Simulation summary

amorphous Ga-Zn oxide (Ga:Zn = 5:1), Ga atom (bonded to 4 O; 2.62 Å from the defect) at interstitial H (charge -1; as a hydroxyl; nearest metals Ga at 2.4 Å, Ga at 2.6 Å, Ga at 2.6 Å, Ga at 2.8 Å and Zn at 2.8 Å) by HSE06 on r²SCAN geometries (remark: such values missed their lab check; a learned potential made the glass; it may ionize in a larger cell; metals trap two of the electrons, and in HSE06 such forms are almost never as stable as charge +1; includes a lasting rearrangement of the glass) → quadrupole interaction constant C_Q of the ⁷¹Ga nucleus 18.1 MHz
clean β2(2×4) reconstruction of GaAs(001), reaction Zn(CH3)2(g) → ZnCH3* + CH3* (dissociative adsorption) at the two atoms of one dimer (bare As and bare As), top dimer, 2.55 nm² surface cell by r²SCAN+rVV10 (remark: this method missed its lab check on barriers; a lower path may exist) → activation energy from the adsorbed state 1.67 eV, saddle-point energy relative to the separated reactants 1.18 eV, reverse barrier 1.93 eV, overall activation energy, largest rise from any state to a later one 1.67 eV
gas-phase dissociative electron attachment e⁻ + Ru(allyl)Br → Ru(allyl) + Br⁻ by r²SCAN-D4//ωB97X-D3(BJ) (remark: not checked against measurements) → thermodynamic threshold (T = 0 K) 0.52 eV
magnesium aluminium oxide spinel (space group Fd-3m), F interstitial defect by hybrid DFT (HSE06) (remark: a lower state may be missing; the guest may have taken a host atom's site; a further charge may be stable; this method missed its lab check) → maximum stable charge state, q_max 1 e
O vacancy with extra H and F, near the a-Al2O3/a-InGaZn4O7 interface, 0.2 Å into the a-Al2O3 from interface 1 by TASK (remark: one site in one model; the same calculation in HSE06 missed its lab check) → Fermi level above the amorphous InGaZn4O7 VBM at which charge states +2 and 0 have equal formation energy 1.94 eV
alpha-quartz silicon(IV) oxide (space group P3_221), F interstitial defect complexed with a F interstitial defect, charge -1, spin 1/2, about C1 symmetry, nucleus: F with 1 Si at 1.70 Å, part of the defect, 2.46 Å from the atom with the most spin by r²SCAN on HSE06 geometries (remark: this charge is never the stable one; HSE06, which gave the structure, may spread the hole too far; in a test radical the isotropic part was over 25% off the all-electron value) → isotropic part of the fluorine-19 hyperfine coupling -18.8 MHz, ¹⁹F dipolar hyperfine coupling T (A∥ = A_iso + 2T) 10.7 MHz
perovskite (SrTiO3)_4 containing 1 substitutional Ba at Sr positions, (001) film clamped to the lattice of SrVO3, space group Cmm2, pseudocubic axes a ≤ b by DFT (PBEsol) (remark: not checked against measurements; for one orientation of the dopants; the cell is polar, so this may be a frozen ferroelectric's response; omits the quantum motion that keeps real SrTiO3 non-polar; includes local shifts around the defects) → formal-charge ionic polarization 25.9 μC/cm2
Al at the Σ7 [0001] symmetric tilt grain boundary with (21-30) boundary plane in hcp Ru, GB solute coverage = 1.64 atoms nm⁻² by RPBE (remark: the same calculation in r2SCAN missed its lab check) → segregation energy at the most favorable segregation site, referenced to the lowest-energy bulk Ru site (negative means segregation is favorable) -0.72 eV
an isolated pair of neutral Si and Ni atoms, lowest electronic state found, relative to the separate atoms by scalar-relativistic Hartree-Fock (remark: not checked against measurements) → V(r = 1.8 Å) 2.332 eV
CaZn2Ge2 (space group I4/mmm), r2SCAN-relaxed structure by HSE06 + Boltzmann transport with a constant mean free path (remark: the same calculation in r2SCAN missed its lab check; a component's sign depends on the scattering that is assumed) → low-field ordinary Hall constant at 295 K for a field applied along the a direction (positive if hole-like) 1.07 ×10⁻¹⁰ m³/C, RH (ordinary, B → 0, B ∥ c, T = 295 K, negative if electron-like) -1.27 ×10⁻¹⁰ m³/C, direction-averaged ordinary low-field Hall coefficient RH at 295 K (negative for electrons) 0.288 ×10⁻¹⁰ m³/C
the first transition state in the aqueous cleavage of the V-O bond of VO(OH)2-OVO(OH)2 (a cluster model of V2O5) by HF, 3 further explicit waters, etchant at 1 mol/L, a path on which the metal first binds the new group; at this point: V-F forms by B3LYP-D4/C-PCM → V–O(leaving group) distance 1.795 Å, absolute value of the imaginary frequency 89 1/cm, d(V–F) of the forming bond 2.462 Å, ∠(incoming group···central atom–leaving group) 79 degrees
amorphous Si3N4 with 4.3 NH2 and 4.3 NH per nm², HfCl4 adsorbed on a full inhibitor layer of dichlorodimethylsilane (bound by SiMe2Cl2 + H* → SiC2H6Cl* + HCl; 2.6 per nm²), 1.16 nm² cell by optB88-vdW//r²SCAN+rVV10 (remark: not checked against measurements; one patch of a glass that a learned potential made; the slab has a lower form) → adsorption energy of the intact molecule, negative when bound -0.73 eV
gaseous SbOF3, name: trifluorooxoantimony by CCSD(T)//ωB97X-D3(BJ) (remark: not checked against measurements) → vertical IE 12.28 eV, adiabatic IE 11.62 eV, vertical electron affinity 1.52 eV, AEA 2.64 eV, VDE of the anion 4.14 eV
InGaZnO4 (space group R3m) doped with 1.4×10²¹ cm⁻³ Ge on 11.1% of the In sites, Ga and Zn ordered into separate layers, periodic impurities in the neutral charge state, lattice vectors from r2SCAN before doping, SOC off by DFT (r2SCAN) (remark: the same calculation in HSE06 missed its lab check) → calculated shift in band-gap energy when the undoped host is given as many electrons, balanced by a uniform positive background charge -0.002 eV, shift of the absorption edge to higher energy in the dopant-free host with the same number of extra electrons in jellium 1.355 eV, optical mass m_opt with the donors replaced by host atoms and jellium at the same free-electron count 0.465 m_0, bare plasma frequency ωp of the dopant-free host with equally many electrons in jellium 2.01 eV
Si4O5N2/Si(001) interface, Si dangling bond (backed by two N and one O) with B in place of the Si (charge 0; 1.6 Å into the amorphous Si4O5N2 from the interface; nearest its centre are B at 0.0 Å, O at 1.4 Å and N at 1.5 Å) in a stack by PBEsol on HSE06 geometries (remark: atoms' shifts narrowly missed their lab check; one small model of the interface) → defect-induced O 1s XPS binding energy shift in the initial-state approximation for the one atom of the lower-valued of 2 types located 3.6 Å from the center of the defect -0.08 eV, defect-induced chemical shift of the oxygen 1s binding energy (initial state, one atom, higher-valued of 2 environments at 3.6 Å from the defect centre) 0.01 eV, defect-induced initial-state ΔEB(O 1s) for one atom at a distance of 3.8 Å from the defect center -0.04 eV
gaseous In(C5Me5), name: (pentamethylcyclopentadienyl)indium by ωB97X-D3(BJ) → ZPE 6.052 eV
interstitial H in amorphous In-Ga-Zn oxide (In:Ga:Zn = 2:1:1), charge +1, as a hydroxyl whose O is bonded to Zn at 2.06 Å, In at 2.23 Å, In at 2.42 Å, with the next O 2.18 Å from H by DFT (r2SCAN) (remark: a learned potential made the glass; this method's wavenumbers just missed their lab check) → calculated harmonic O-H stretch frequency 3511 1/cm, oxygen–hydrogen bond length 0.978 Å, Bader net charge on hydrogen 0.60 e
gas-phase reaction HfCpCl3 + Si(OH)2(OSiH3)2 → Hf(OSi(OH)(OSiH3)2)Cl3 + CpH, second reactant: a molecular model of a geminal silanol; surface modeled: silica by ωB97M-V//ωB97X-D3(BJ) (remark: not checked against measurements; the new group bends back onto the metal, which a surface may not allow) → ΔH_rxn at 298 K 2.9 kJ/mol, reaction Gibbs free energy (T = 100 °C, p = 1 bar) 12.8 kJ/mol, reaction Gibbs free energy (T = 200 °C, p = 1 bar) 16.2 kJ/mol, reaction Gibbs free energy (T = 300 °C, p = 1 bar) 19.7 kJ/mol, reaction Gibbs free energy (T = 400 °C, p = 1 bar) 23.3 kJ/mol
TiI4 adsorbate on a clean TiO2(101) substrate (anatase phase), coverage 0.86 × 10¹⁴ cm⁻², molecular state by HSE06-D3//r²SCAN+rVV10 (remark: not checked against measurements) → E_ads (negative for stable adsorption) -2.46 eV
Cu2O(100) slab with 5.6 bridge-bonded OH per nm² (native Cu oxide model), reaction [C2H5O]* + Ru(tmm)(CO)3 → [C2H5O]Ru(tmm)(CO)2* + CO (Ru(tmm)(CO)3 = tricarbonyl(trimethylenemethane)ruthenium) at a full inhibitor layer of ethanol (bound by EtOH + OH* → C2H5O* + H2O; 5.6 per nm²), less one molecule per cell,, cell footprint 1.43 nm² by r²SCAN+rVV10 (remark: not checked against measurements; a higher saddle may lie on the way; a surface atom is drawn up, over an unknown barrier; an unconfirmed saddle) → ETS − E(separated reactants) 2.07 eV, activation barrier from the adsorbed state 2.71 eV
pentatungsten trisilicide (space group I4/mcm), exchange of a host Si atom with a neighboring Si vacancy, Si(8h) → equivalent site, d = 3.33 Å, fractional (Δx, Δy, Δz) = (-0.16, -0.16, -0.5) by DFT (r2SCAN) (remark: not checked against measurements) → energy barrier Eb 2.78 eV
O vacancy near the SiO2/Si0.5Ge0.5(001) interface, with Si0.5Ge0.5 strained to Si, within a-SiO2, 2.7 Å beyond interface 1, first shell of 2 Si by hybrid DFT (HSE06) (remark: one site in one model; one charge is only metastable; this method missed its lab check) → trap energy ET − EV for the +1/0 transition, with respect to the Si0.5Ge0.5 valence band -3.14 eV, Ec − E(+1/0), Si0.5Ge0.5 3.88 eV, Fermi level above the amorphous SiO2 VBM at which charge states +1 and 0 have equal formation energy 1.01 eV, EC − Et (+1/0, a-SiO2) 6.46 eV
CuO (space group P42/mmc) by rev-vdW-DF2 (remark: open d shells are described poorly without a U) → d_min(Cu-Cu) 2.923 Å, shortest copper-oxygen distance 1.947 Å, d_min(O-O) 2.573 Å
amorphous In-Ga-Zn oxide (In:Ga:Zn = 5:1:6), O atom (bonded to 2 In and 2 Zn; 2.52 Å from the defect) at an O vacancy (charge 0; the missing O was bonded to 2 In and 2 Zn; nearest metals In at 1.6 Å, Zn at 1.8 Å, Zn at 2.1 Å, In at 2.3 Å and Ga at 3.7 Å) by HSE06 on r²SCAN geometries (remark: such values missed their lab check; a learned potential made the glass) → electric quadrupole coupling constant C_Q of the O-17 nucleus -2.80 MHz
rutile tin(IV) oxide (space group P4_2/mnm), Na incorporated on the Sn sublattice, charge state -3, free-carrier scattering neglected, defect concentration 1 × 10²⁰ cm⁻³, directionally averaged by r²SCAN + T-matrix and Boltzmann transport (remark: this method missed its lab check on dopants that give free carriers; the defect's scattering is probably a little low; the change in the bonds probably reaches beyond the atoms calculated) → κL reduction at room temperature 30 %, added lattice thermal resistivity Δ(1/κL) at room temperature 9.1 m K/kW
Pd5B2 (space group C2/c), relaxed using the r2SCAN functional, b the shortest axis and a the longest by r²SCAN + SOC → ⟨vF⟩ 5.41 ×10⁵ m/s
Al2O3/Si(001) interface with a nearby oxygen vacancy, in a-Al2O3 at a distance of 2.8 Å from interface 1, where the upper Si(001) surface meets Al2O3, at a position bonded to 3 Al by TASK (remark: one site in one model; shallow levels aren't counted; a nearby site is lower; a lower state of another sort isn't counted; a lower structure may be missing) → energetically favored charge state with EF at the VBM of silicon 2 e, stable charge state at the Si CBM 0.00 e
single S interstitial in the interior of a freestanding, 4% biaxially tensile-strained 2H-MoS2 monolayer by dielectric-dependent range-separated hybrid r²SCAN → favoured charge state q for EF in the middle of the gap 0.00 e, highest thermodynamically stable charge state 1 e, stable charge state, min. 0.00 e
titanium trialuminide (space group I4/mmm), palladium impurity atoms dissolved, element-rich limits at μi = μi(pure element) or where a vacancy formation energy reaches zero, other compounds neglected by RPBE on r²SCAN geometries (remark: the same calculation in r2SCAN missed its lab check; this route is in doubt) → equilibrium Ea for Al-vacancy-assisted diffusion from the ground-state site, Ti-rich 2.72 eV, equilibrium activation energy Q for diffusion via Al vacancies in the Al-rich limit, measured from its lowest-energy site 4.29 eV
the second intermediate in the aqueous cleavage of the Si-Si bond of Si(OH)3-SiH2OH (a cluster model of silicon) by F⁻, 3 further explicit waters, etchant at 1 mol/L, associative path; at this point: with the bond broken and a new group on the center by ωB97M-V/SMD//B3LYP-D4 → q_IAO(central Si) 1.99 e, net atomic charge of the leaving Si from IAO population analysis 0.19 e, Wiberg bond index (WBI) for the new Si-F bond 0.61
dissociation of adsorbed Al(CH3)2Cl into Al(CH3)2* and Cl* on Al-terminated θ-CuAl2(001) by rev-vdW-DF2 (remark: this method puts whole depositions too far uphill) → reaction energy at infinite separation of the adsorbed species 0.34 eV
gas-phase EI fragmentation pathway SnClBr3 + e⁻ → SnBr3 + Cl⁺ + 2e⁻ by PBE0-D3(BJ)//ωB97X-D3(BJ) (remark: not checked against measurements) → thermodynamic threshold (T = 0 K) 16.37 eV